* rearranged form of bare monoclinic HfO2(001), then modified (added HCl: 8.5 per nm²), recoil ejection of HCl from the surface, kick along the outward normal to the group HCl as a whole, which has no covalent bonds to the surface and whose Cl is outermost, 1.06 nm² cell at 0 K, one trajectory after a recoil of 0.1816 eV: r2SCAN molecular dynamics maximum restoring force on HCl 0.09 eV/Å, upward displacement of the HCl at maximum restoring force 0.57 angstrom, ejection angle from the surface normal as the HCl clears the surface 9 °, in-plane centre-of-mass kinetic energy of the HCl group as it comes free 0.00 eV, rovibrational kinetic energy of HCl as it clears the surface 0.00 eV, slab KE as the HCl fragment clears the surface 0.00 eV